DFT results

## Ta2HfGe2 [P4/mbm], uniaxially strained by -2% along [110]
PBEsol results
V/N: 16.7 Å3/atom

## RbMgSb [P4/nmm]
PET-OMAD-S (machine-learned potential) results
V/N: 33.0 Å3/atom

## Ni3Au2AgPb2 [Amm2]
PET-OMat-S (machine-learned potential) results
remark: without LO-TO splitting
highest Γ-point phonon frequency: 242 1/cm

## Zn8Mg [I4/mmm]
PET-OMAD-S (machine-learned potential) results
formation enthalpy: -0.02 eV/atom

## SrH2F4 [Fddd]
PBEsol results
static dielectric constant ε_0: 6.6

## AgCdGaTe2Se [Cc], +3% biaxial strain in the (100) plane
PBEsol0 results
calculated band-gap energy: 1.42 eV

## ordered Cd0.5Hg0.5S0.5Se0.5 [P222_1]
Stillinger-Weber (force field) results
V/N: 26.4 Å3/atom

## InB4AsPSb3 [P1]
HSE06 results
remark: doubtful: it includes the strain energy of another functional's geometry
formation enthalpy: 0.30 eV/atom

## Au3Sr4Sb [I4/mmm], +1% equibiaxial strain in (001)
HSE12s+SOC results
V/N: 30.0 Å3/atom

## ordered Mg0.4Cd0.6S0.8Se0.2 [I-4m2], using the Mg2Zn3S4Se cell parameters
HSE06 results
calculated smallest direct gap: 3.211 eV

## SiCl3 [R-3]
r2SCAN+D3(BJ) results
remark: doubtful
harmonic mean of the directional hole effective masses: 2.347 m₀

## Sb3AsS3 [P2_1/m]
PBEsol results
formation enthalpy: -0.17 eV/atom

## Sn2Si4C3Ge3 [Pmm2], +2% equibiaxial strain in (010)
r2SCAN results
longest Sn–neighbour distance in the first coordination sphere: 2.295 Å
(010) out-of-plane strain: -0.935 %

## Fe2Ir3 [C2/m], spins 120° spiral
PBEsol results
total magnetic moment per atom: 0.00 Bohr magnetons per atom

## CO2 [Pbcn], -0.75% biaxial strain in the (100) plane
rVV10 results
calculated band-gap energy: 6.26 eV

## Ni5Sn2 [P4/mmm]
PBEsol results
remark: without LO-TO splitting
highest Γ-point phonon frequency: 262 1/cm